{"formula": "reaction Ru(C6H6)* + O* → Ru* + cyclo[CH(O)CHCHCHCHCH]* on Ru(0001)", "xc": "optB88-vdW//rev-vdW-DF2", "remark": "this method puts whole depositions too far uphill", "reaction energy (each species adsorbed separately) [eV]": 1.06}
{"formula": "α-cristobalite SiO2(101) with 4.9 single silanols per nm²", "case": "reaction O-AlCl2* + H2O → O-AlCl(OH)* + HCl (co-reactant's ligand exchange; following O-H* + AlCl3 → O-AlCl2* + HCl; the grafted Al is bonded to one O and one OH of the surface), 1.63 nm² cell", "xc": "transition-state theory on r²SCAN+rVV10", "remark": "this method missed its lab check on barriers; a higher saddle may lie on the way; the products lie above the transition state", "log10 of the rate of crossing the barrier in s⁻¹ (from the gas at 1 Torr, per free site, 200 °C)": 0.2, "log10 of the rate of crossing the barrier in s⁻¹ (from the gas at 1 Torr, per free site, 300 °C)": 0.5, "log10 of the rate of crossing the barrier in s⁻¹ (from the gas at 1 Torr, per free site, 400 °C)": 0.7, "log10 of the rate constant of crossing the barrier in s⁻¹ (from the adsorbed state, 100 °C)": -2.5, "log10 of the rate constant of crossing the barrier in s⁻¹ (from the adsorbed state, 200 °C)": 0.7, "log10 of the rate constant of crossing the barrier in s⁻¹ (from the adsorbed state, 300 °C)": 2.7}